Simulation summary

At the r²SCAN+rVV10 level, C13H15F3N2OS (P21) shows a formation enthalpy of -0.27 eV/atom.
According to r²SCAN+rVV10, rhombohedral BaHTe (R3m, no. 160) has a convex hull distance ΔE_hull of 29 meV/atom, a cohesive energy of 3.74 eV/atom, a density of 5.03 g/cc and a spin-orbit-corrected formation energy per atom of -1.377 eV/atom.
At the DFT-r2SCAN level, Mg4RhIrIn2 (P-6m2) shows a D(E_F) with spin-orbit interaction of 0.47 per eV per atom.
At the r²SCAN+rVV10 level, K3Tl3HgBr8 (R-3m) shows a formation enthalpy of -1.25 eV/atom.
According to r²SCAN+rVV10, triclinic C15H11BrO2S (P-1, no. 2) has a C45 of 3.2 GPa, a C46 of 1.9 GPa and a C56 of 1.6 GPa.
According to DFT-r2SCAN, cubic BaSrAgAu (F-43m, no. 216) has a real dielectric function ε_1(633 nm) of -0.41 and an ε_2 at 633 nm of 5.3.
At the DFT-r2SCAN level, cubic YScRuPd (F-43m, no. 216) shows a number of 4d electrons per yttrium atom in filled states of 2.1, an Y 4d-band center vs. E_F (occupied states) of -2.43 eV, a number of 3d electrons per scandium atom in filled states of 1.7, a Sc 3d-band center vs. E_F (occupied states) of -2.04 eV, a number of 4d electrons per ruthenium atom in filled states of 7.6 and a Ru 4d-band center vs. E_F (occupied states) of -1.73 eV.
According to DFT-r2SCAN, triclinic Cu8Zn3Si (P1, no. 1) has a number of 3d electrons per copper atom in filled states of 9.8, a Cu 3d-band center vs. E_F (occupied states) of -3.44 eV, a number of 3d electrons per zinc atom in filled states of 10, a Zn 3d-band center vs. E_F (occupied states) of -7.85 eV, a number of 3p electrons per silicon atom in filled states of 3.6 and a Si 3p-band center vs. E_F (occupied states) of -4.57 eV.
According to DFT-r2SCAN, La8C3NCl4 (R-3m) has a worst-axis resistivity scaling figure of merit ρ_0 × λ of 104 ×10⁻¹⁶ Ω m².
At the DFT-HSE06 level, tetragonal Ca2AgFeO3Se (P4/nmm, no. 129) shows a theoretical energy gap of 2.27 eV.
According to DFT-r2SCAN, tetragonal BaPdZnGa2 (I-4m2, no. 119) has a formation enthalpy of -0.53 eV/atom.
At the r²SCAN+rVV10 level, monoclinic Cs3NdAc2Se6 (C2/m, no. 12) (remark: 4f levels left out) shows a theoretical E_g (direct) of 2.67 eV, a theoretical band gap including spin-orbit coupling of 2.33 eV and a theoretical lowest direct bandgap including spin-orbit interaction of 2.53 eV.
At the DFT-r2SCAN level, hexagonal LaZnGa4 (P6/mmm, no. 191) shows a worst-axis resistivity scaling figure of merit ρ_0 × λ of 28.5 ×10⁻¹⁶ Ω m².
At the r²SCAN+rVV10 level, AuSn3As (C2/m) shows a theoretical energy gap of 0.00 eV.
According to DFT-r2SCAN, Y6In5Al (Cmmm) (remark: metallic, and in good metals electrons carry most of the heat) has a bulk-to-shear modulus ratio of 2.49, a longitudinal speed of sound of 3.98 km s⁻¹, a shear wave velocity of 2.03 km s⁻¹, a mean acoustic wave velocity of 2.28 km s⁻¹, a T_Debye of 229 K and a minimal lattice thermal conductivity (k_min) of 0.51 W m⁻¹ K⁻¹.
At the DFT-HSE06 level, K4BeAs2 (R-3m) shows a theoretical E_g (direct) of 1.63 eV and a theoretical band gap including spin-orbit coupling of 1.57 eV.
According to DFT-r2SCAN, monoclinic RbCrGeS3 (P2_1/m, no. 11) has a NN Ge–S separation of 2.30 Å, a NN Cr–S separation of 2.37 Å and a NN Rb–S separation of 3.32 Å.
At the r²SCAN+rVV10 level, monoclinic Sr2CaUAs4 (P2/m, no. 10) shows a number of 6d electrons per uranium atom in filled states of 2.9, a number of 5f electrons per uranium atom in filled states of 2.8, a U 5f-band center vs. E_F (occupied states) of -0.79 eV, a number of 4s electrons per arsenic atom in filled states of 1.6, an As 4s-band center vs. E_F (occupied states) of -9.48 eV and a number of 4p electrons per arsenic atom in filled states of 4.2.
At the DFT-r2SCAN level, KZn2(BO3)Cl2 (R32) shows a m_h* (ab plane) of 1.5 m₀.
According to r²SCAN+rVV10, orthorhombic Rb3InSb2 (Ibam, no. 72) has a NN In–Sb separation of 2.92 Å and a NN Rb–Sb separation of 3.62 Å.
According to DFT-r2SCAN, orthorhombic Li2B2S5 (Cmcm, no. 63) has a mean Bader effective charge Q_B of Li of 0.90 e, a mean Bader effective charge Q_B of B of 1.79 e and a mean Bader effective charge Q_B of S of -1.08 e.
At the r²SCAN+U level, AcMn3Cr4O12 (Im-3) shows an electron DOS mass m_de of 21 m₀, an effective DOS N_c (T = 300 K) of 2.5e+21 per cm³, an energy difference from the first conduction band to the next with the same spin of 0.00 eV, an effective mass (holes) of 4.0 m₀, a valence band DOS mass of 8.3 m₀ and an effective density of states in the valence band at 300 K of 6e+20 per cm³.
According to DFT-r2SCAN, tetragonal SrPd2Ga2 (P4/nmm, no. 129) has a lightness (L*) of 87, an a* of -2, a CIELAB yellow-blue coordinate b* of 11 and a CIELAB chroma C* of 12.
At the DFT-r2SCAN level, tetragonal Nb4Ru5Al (P4/mmm, no. 123) shows a reflectance (λ = 450 nm) of 58 %, a reflectance (λ = 550 nm) of 58 %, a reflectance (λ = 633 nm) of 54 % and a reflectance (λ = 650 nm) of 54 %.
At the r²SCAN+rVV10 shifted to the HSE06 gap level, C8H24FeGe4N2S10 (I-4) shows a n_o(589 nm) of 2.01 and a refractive index for 589 nm light polarised parallel to the c-axis of 1.97.
According to DFT-r2SCAN, orthorhombic Sr3Al3Si2 (Cmcm, no. 63) has a volume per atom of 26.8 Å³ per atom.
According to DFT-r2SCAN, cubic Rb3(SeO4)F (P-43m, no. 215) has a convex hull distance ΔE_hull of 22 meV/atom, a cohesive energy of 3.71 eV/atom and a density of 3.64 g/cc.
According to DFT-r2SCAN, orthorhombic La2Zn2Si3 (Cmcm, no. 63) has a La 5d PDOS at E_F (states/eV/La atom) of 0.53, a La 4f PDOS at E_F (states/eV/La atom) of 0.095, a Zn 3d PDOS at E_F (states/eV/Zn atom) of 0.012 and a Si 3p PDOS at E_F (states/eV/Si atom) of 0.21.
According to DFT-r2SCAN, cubic TiCoOsAl (F-43m, no. 216) has a volume per atom of 13.1 Å³ per atom.
According to r²SCAN+rVV10, tetragonal RbPbBr2Cl (I4/mcm, no. 140) has a formation enthalpy of -1.52 eV/atom.
According to r²SCAN+rVV10, monoclinic C17H19Co (P2_1, no. 4) has an average electron effective mass of 11.00 m₀.
According to DFT-r2SCAN, orthorhombic La4Ni2Ag (Cmcm, no. 63) has a real dielectric function ε_1(633 nm) of -5.7 and an ε_2 at 633 nm of 14.